Simulation summary

- HfNbCoSi2 (C2/m): PET-OMat-S (machine-learned potential) average volume per atom 14.9 A^3/atom